Calculated properties

adsorbate-free Ru (0001) facet, surface Ru atom (bonded to 9 Ru, and to C of the adsorbate; level with the adsorbate-free surface's top heavy atom; one of 3 alike) beside the adsorbed product of the step OMe* → O* + CH3* (earlier: OMe is adsorbed alone), at a coverage of 0.99/nm²
functional: RPBE ΔSCF on r2SCAN+rVV10 geometries
remark: the product may have lower forms
EB(Ru 3d5/2) (EF = 0, calibrated to one experimental line): 279.81 eV
Ru 3d5/2 CLS relative to the substrate component: -0.18 eV